Calculated properties

NaO3 [Imm2]
functional: r2SCAN
remark: without LO-TO splitting
ω_max(Γ): 1101 cm⁻¹